Computed values

According to ωB97M-V/SMD//B3LYP-D4 with 12 explicit outer waters, the aqueous equilibrium [Ce(H2O)9]⁴⁺ + C4H4O6²⁻ ⇌ [Ce(C4H4O6)(H2O)6]²⁺ + 3 H2O (ligand, in any protonation state: L-tartrate) (remark: this method missed its lab check; the method's mean absolute error on like measurements is 1.8 log units) has a log10 K$_{assoc}$ at T = 25 °C of 9.7 and a ΔG° of reaction at 25 °C of -55.3 kJ/mol.

At the PBEsol level, interstitial beryllium ($\mathrm{Be_{i}}$) diffusion in bixbyite indium(III) oxide (path: the lowest for long-range travel, charge +2) (remark: a rival form or path lies close; not checked against measurements) shows a migration volume ΔV$_m$ = ∂E$_m$/∂P of -5.6 Å^3, a biaxial strain sensitivity of the activation energy for migration, (001) plane, tension positive, signed minimum over orientations of -29 meV/%, a dE_m/dε for in-plane biaxial strain, (001) plane (ε > 0 in tension, max. over orientations) of 117 meV/%, a minimum strain derivative of the migration barrier over orientations, uniaxial stress along [110] (tensile strain positive) of -37 meV/% and a (∂E$_m$/∂ε)_max over orientations, uniaxial stress along [110], tension positive of 115 meV/%.

At the ωB97M-V//ωB97X-D3(BJ) level, the gas-phase dissociation Ta(iPr)Cl4⁺ → Ta(iPr)Cl3 + Cl⁺ (remark: not checked against measurements) shows a fragmentation energy at 0 K of 8.31 eV.

According to RPBE, atomic F adsorbed on bare RuO2(110) (coverage 0.85 per nm²) (remark: the same calculation in r2SCAN+rVV10 missed its lab check; the slab's magnetism is unchecked) has an adsorption energy E$_{ads}$ (negative = exothermic) of -3.64 eV and an adsorption energy with respect to 1/2 F$_2$(g) of -2.66 eV.

At the PBE0-D3(BJ)/SMD//B3LYP-D4 with no outer waters level, the aqueous conversion of [RuOF3(OH)(H2O)] (distorted octahedral, singlet) to [RuOF3(OH)(H2O)] (octahedral, triplet) (remark: not checked against measurements) shows a standard free energy change ΔG° at 25 °C of 0.9 kJ/mol.

At the ωB97M-V/SMD//B3LYP-D4 level, the first intermediate in the aqueous cleavage of the Si-Ge bond of Si(GeH3)(OH)2-GeH3 (a cluster model of SiGe) by OH⁻ with N(CH3)4⁺ (3 further explicit waters, etchant at 1 mol/L, its parts already together, associative path; at this point: adduct) shows a Si–Ge(leaving group) Wiberg bond index of 0.64, an IAO-derived charge of the silicon center of 1.33 e and an IAO charge on the leaving Ge of -0.08 e.

According to rev-vdW-DF2, the (0001) surface of WAl5 (P6322) (outer planes as cut: Al2W/Al3/Al2W/Al3 at depths of 0.0/2.2/4.4/6.6 Å) (remark: not checked against measurements) has a WF of 4.44 eV.

At the r2SCAN level, an O atom (bonded to 2 In and 2 Zn; 2.41 Å from the defect) at interstitial H (charge -1; as H on metal; nearest metals Zn at 1.6 Å, Zn at 1.9 Å, Zn at 2.1 Å, Zn at 2.3 Å and Zn at 3.0 Å) in amorphous oxide with a metal composition of In:Ga:Zn = 2:1:3 (remark: such values missed their lab check; a learned potential made the glass; usually not the lowest form at this charge; the sign means little, as η is near 1) shows a NQCC C_Q for ¹⁷O of -3.08 MHz and a η (EFG) of 0.93.

According to harmonic transition-state theory on optB88-vdW//rev-vdW-DF2, HCl* + O* → OH* + Cl* on an Si-terminated tetragonal-phase MoSi$_2$(112) slab (remark: the same calculation in rev-vdW-DF2 missed its lab check on barriers; the surface itself rearranges) has a 200 °C forward rate constant per site at unit coverages, log10(k/s⁻¹) of 12.0, a 300 °C forward rate constant per site at unit coverages, log10(k/s⁻¹) of 11.8, a 400 °C forward rate constant per site at unit coverages, log10(k/s⁻¹) of 11.8 and a log10 of the backward rate constant in site⁻¹ s⁻¹ at 300 °C and unit coverages of -1.2.

According to LDA, orthorhombic antipolar Hf$_{0.5}$Zr$_{0.5}$O$_2$ (space group No. 61, Pbca) containing silicon on 3.12% of its cation sites (stress-free, Zr$_{16}$Hf$_{15}$SiO$_{64}$ SQS supercell, one configuration) (remark: not checked against measurements) has a ΔE vs. Pca2_1 of -2.0 meV per formula unit.

At the LAK on r2SCAN geometries level, a Zn atom (bonded to 5 O; 3.98 Å from the defect) at interstitial H (charge -1; as a hydroxyl; nearest metals Zn at 2.4 Å, Zn at 2.5 Å, Ga at 2.8 Å, Ga at 2.9 Å and Zn at 2.9 Å) in amorphous oxide with a metal composition of In:Ga:Zn = 1:3:6 (remark: such values missed their lab check; a learned potential made the glass; it may ionize in a larger cell; metals trap two of the electrons, and in HSE06 such forms are almost never as stable as charge +1) shows a ⁶⁷Zn quadrupolar coupling constant C_Q of -10.6 MHz.

According to scalar-relativistic r2SCAN, a two-atom system of uncharged P and Nb in free space (for the lowest-energy unrestricted determinant found) has a difference between the numbers of majority- and minority-spin electrons at 1.1 Å of 2, a difference between the numbers of majority- and minority-spin electrons at 1.3 Å of 4, a difference between the numbers of majority- and minority-spin electrons at 1.4 Å of 4, a difference between the numbers of majority- and minority-spin electrons at 1.5 Å of 2, a difference between the numbers of majority- and minority-spin electrons at 1.6 Å of 2 and a difference between the numbers of majority- and minority-spin electrons at 1.8 Å of 2.

At the transition-state theory with Eckart tunneling on PBE0-D3(BJ)//ωB97X-D3(BJ) level, SiH(CH$_3$)$_3$ + HCl → SiHCl(CH$_3$)$_2$ + CH$_4$ (gas-phase protonolysis) (remark: the same calculation in ωB97M-V missed its lab check on rates) shows a log10 of the high-pressure-limit rate constant (cm³ molecule⁻¹ s⁻¹) at 100 °C of -32.2, a log10 of the high-pressure-limit rate constant (cm³ molecule⁻¹ s⁻¹) at 200 °C of -28.1, a log10 of the high-pressure-limit rate constant (cm³ molecule⁻¹ s⁻¹) at 300 °C of -25.5 and a log10 of the high-pressure-limit rate constant (cm³ molecule⁻¹ s⁻¹) at 400 °C of -23.6.

At the LAK on r2SCAN geometries level, a Zn atom (bonded to 4 O; 3.94 Å from the defect) at an O vacancy holding one H (charge -1; as H on metal; the missing O was bonded to 2 In and 1 Ga; nearest metals Ga at 1.7 Å, In at 2.6 Å, Ga at 3.2 Å, Zn at 3.3 Å and In at 3.5 Å) in amorphous InGaZnO4 of low density (4.75 g/cm³) (remark: such values missed their lab check; a learned potential made the glass; it may ionize in a larger cell; metals trap two of the electrons, and in HSE06 such forms are almost never as stable as charge +1) shows a ⁶⁷Zn quadrupolar coupling constant C_Q of 29.5 MHz.

At the r2SCAN ΔSCF on r2SCAN+rVV10 geometries level, a Si atom (in Cl2HSi; bonded to H and 2 Cl, and to Ge of the surface) of reacted SiHCl3 (split into Cl2HSi (on Ge) and Cl (on Ge)) on clean Ge(100)-p(2×2) with buckled dimers (0.78 nm⁻² coverage) (remark: its lab check passed, but had no case like this; other products may be lower) shows a BE(Si 2p3/2) relative to E$_{vac}$ of the surface prior to adsorption (single-line experimental calibration) of 106.49 eV.

According to PBEsol ΔSCF on r2SCAN+rVV10 geometries, a surface Ru atom (bonded to 9 Ru, and to P of the adsorbate; 0.1 Å above the adsorbate-free surface's top heavy atom) beside intact adsorbed PH3 on clean Ru(0001) (0.99 nm⁻² coverage) (remark: its lab check passed, but had no case like this; at best metastable, as a reacted form is lower) has a BE(Ru 3d5/2) relative to the Fermi edge with single-line experimental calibration of 279.72 eV and a Ru 3d5/2 binding energy shift relative to the substrate peak of -0.28 eV.